Computed values

formula & symmetry & functional & lattice constant a [Å] & lattice constant b [Å] & lattice constant c [Å] & density [g/cm³] & mean distance to the nearest neighbour [Å] & shortest distance between two atoms [Å] \\
\hline
PtPdSi2 & Pmn21 & LDA & 3.527 & 5.542 & 5.956 & 10.20 & 2.415 & 2.408 \\